Calculated properties

With PBEsol + Landauer transport, we obtain for S at the Σ3 (112)[1-10] symmetric tilt grain boundary in fcc Ir (substituting for Ir, 5.52 solute atoms per nm²) (remark: the same calculation in r2SCAN missed its lab check on pure metals' clean boundaries; may not be converged) a specific resistance added to the clean boundary's of 0.221 fΩ m², a specific resistance of 0.784 fΩ m², a mean electron reflection probability of 61.2 % and a Landauer conductance per area of 0.7811 ×10¹⁵ S/m². With PBEsol + Landauer transport, we obtain for the Cl-decorated Σ5 (210)[001] symmetric tilt grain boundary in bcc Mo (substituted for Mo, areal solute concentration 1.13 atoms/nm²) (remark: the same calculation in r2SCAN missed its lab check on pure metals' clean boundaries; may not be converged) a specific resistance added to the clean boundary's of -0.047 fΩ m², a specific resistance of 0.861 fΩ m², a mean electron reflection probability of 51.9 % and a Landauer conductance per area of 0.6026 ×10¹⁵ S/m².